Computed values

r2SCAN meta-GGA predicts that a (100) slab of CoPPd in #129 (5.3 Å film) has a work function φ of 4.85 eV. DFT (PBEsol) predicts that the (11-20) surface of InAl2P2Sb in P3m1 (8.1 Å film) has a VBM depth below vacuum of 4.96 eV. r2SCAN meta-GGA predicts that a (11$\bar{2}$0) slab of AgAu$_2$SrZn$_2$ in #164 (4.5 Å film) has an E$_{surf}$ of 0.87 J m-2. SOGGA11 gives a neutral In-on-vanadium antisite defect in InNi$_5$V in #123 (28-atom cell, from the pure elements) (remark: doubtful: it includes the strain energy of another functional's geometry) a formation enthalpy of 1.57 eV. rMS-RPBEl gives an atomically thin sheet of Pt$_3$S$_4$SeTe in #146 (1 layer) (remark: doubtful) an electron affinity (EA) of 3.66 eV. DFT (PBEsol) predicts that a (111) slab of In$_2$NY$_6$ in #225 (11.1 Å film) has a DOS near E$_F$ (about ±0.2 eV) of 1.071 states/eV per atom. r2SCAN+rVV10 gives a neutral Se vacancy in ordered W$_{0.25}$Mo$_{0.75}$S$_{1.5}$Se$_{0.5}$ in #44 (24-atom cell) a theoretical width of the largest electronic gap close to E$_F$ of 0.523 eV and a theoretical occupied-unoccupied gap of 0.523 eV. HSE06 hybrid DFT gives Ga-site Al (site 2 of 2) in famatinite In$_{0.25}$Ga$_{0.75}$As (1 in 12) a theoretical width of the largest electronic gap close to E$_F$ of 1.057 eV and a theoretical occupied-unoccupied gap of 1.057 eV. In experiments on In0.25Ga0.75As (alloy, F-43m), the band gap is 1.18 eV (film, strained on GaAs, optical measurement).